Computed values

We ran N12 on Ga₅Ba₅Si (space group P6̄m2, hexagonal) and found that its V/N is 29 Å³/atom.
We ran rMS-RPBEl on NiCoGe₂Si₂ (space group R3m, rhombohedral) and found that its average DOS within approximately ±0.2 eV of the Fermi level is 0.200 states/eV per atom.
We ran PBEsol on Ga₃Al₃AgSr (space group P4mm, tetragonal) (-1% biaxial strain in the (100) plane) and found that its E_strain is 1.469 meV/atom and its avg. in-plane stress (+ = tension) is -1.280 GPa.
When SnMoS₂Te₂ (space group P3̄m1, trigonal) (on the lattice of ZrSnS2Te2) is calculated with rev-vdW-DF2, the calculated band gap Eg is 0.0 eV.